Ag2(NH3)4SO4 (P-421c): theory against experiment

C13. Calculations give 26.3 GPa with r2SCAN+rVV10 and 26.3 GPa with r2SCAN+rVV10 and r2SCAN. In the lab it is 18.3 GPa (single crystal, 293 K).

C44. Calculations give 10.3 GPa with r2SCAN+rVV10 and 10.2 GPa with r2SCAN+rVV10 and r2SCAN. In the lab it is 7.9 GPa (single crystal, 293 K).

Density. Calculations give 2.89 g/cm³ with r2SCAN+rVV10. Measurements give 2.7695 g/cm³ (single crystal, 293 K).